At the B3LYP-D4/C-PCM with no outer waters level, the [Rh(OH)<sub>4</sub>(H<sub>2</sub>O)<sub>2</sub>]⁻ anion in water (octahedral structure, 2S + 1 = 1) shows a shortest Rh–OH bond length of 1.995 Å, a largest Rh–O(hydroxido) bond distance of 2.051 Å and a r(Rh–O<sub>water</sub>) of 2.156 Å.